With PBE0, we obtain for a N–H defect pair (N(O)–H(i)) in α-alumina [R-3c] (remark: N_O–H_i(+4) may not be converged; the host may rearrange around N_O–H_i(+4)) a binding energy (positive if they attract) (N_O(+3) + H_i(+1) → N_O–H_i(+4)) of -0.89 eV. With r2SCAN meta-GGA, we obtain for a neutral S vacancy (V(S)) in In3S4 [Fd-3m] (S-rich) (remark: Another defect let the crystal relax to a form that is 10 meV per atom lower, so the crystal may be unstable, though in a metal so small a gain may come from the sampling of k-points) a unrelaxed formation energy of 2.58 eV. With r2SCAN with HSE06 band edges, we obtain for Si on B's site in CaB4S7 [Pmn21] (site 4b at 0.12 0.67 0.37, in the growth that favours it most) a formation energy with Fermi level in mid gap of 1.54 eV. Calculations on Lu on Hf's site next to S on O's site in monoclinic HfO2 [P21/c] with HSE06 hybrid DFT (remark: a level of Lu_Hf–S_O may be missing) yield a net spin moment (charge +3) of 0 μB, a net spin moment (charge +1) of 0 μB and a net spin moment (charge -1) of 0 μB.